HSE06 predicts that triclinic Li$_{2}$Cs$_{2}$SiO$_{4}$ (No. 2) has a calculated bandgap energy of 5.53 eV. r2SCAN+rVV10 predicts that orthorhombic PdSr (No. 63) has an E$_{f}$ of -0.58 eV per atom.